Computed values

As₂Ga₃P (space group C2/m, No. 12); GFN1-xTB (tight binding); atomic volume: 19.2 Å³ per atom
Cu₄GeS₈TiZn₂ (space group Pm, No. 6); DFT-PBEsol; atomic volume: 18.4 Å³ per atom
ZrTaW4 (space group P63mc); HISS; atomic volume: 17.8 Å³ per atom
Ag₃Hf₃Pt₂ (space group P6̄2m, No. 189); hybrid DFT (HSE06); atomic volume: 19.1 Å³ per atom
AsPRh (space group P2₁/c, No. 14); DFT (r2SCAN); atomic volume: 16.3 Å³ per atom
GeHf₃Si₂Zr₃ (space group P6̄2m, No. 189); DFT-PBEsol; atomic volume: 19.1 Å³ per atom
Cu₂Se₃Si (space group Cmc2₁, No. 36); hybrid DFT (HSE06); atomic volume: 21.1 Å³ per atom
Al₃Nb₂Pt (space group R3̄m, No. 166); vdW-DF3-opt2; atomic volume: 15.6 Å³ per atom